Calculated properties

1. molybdenum nickel phosphide MoNiP$_8$ (P$\bar{3}$1c): r2SCAN magnetic moment 0.0 μB per atom
2. sodium nickel tin oxide Na$_2$NiSn$_3$O$_8$ (R3m): HSE06 largest atomic moment 1.71 μB, magnetisation 0.00 T, lead of parallel spins over the best other order -3 meV per magnetic atom
3. thallium lead selenide TlPbSe$_2$ (C2/m): r2SCAN+rVV10 density 8.04 g/cm³, cohesive energy 3.16 eV/atom, states at Fermi level 0.029 per eV per atom
4. rubidium lead fluoride RbPb$_2$F$_5$ (Immm): r2SCAN+rVV10 density 6.77 g/cm³, energy above competing phases 50 meV/atom, cohesive energy 4.04 eV/atom
5. lithium strontium nitride LiSrN (P4$_2$/mmc): HSE06 calculated band gap 1.1 eV
6. indium telluride In$_2$Te (P4/nmm): r2SCAN+rVV10 volume 29 Å³ per atom
7. lanthanum gallium oxide LaGaO$_3$ (Pcca): r2SCAN+rVV10 formation energy -2.9 eV per atom
8. Mn$_2$Rh intermetallic (I4/mmm): r2SCAN largest atomic moment 3.81 μB, magnetisation 0.00 T, size of the spin polarisation at Fermi level 0.00 %, lead of parallel spins over the best other order -271 meV per magnetic atom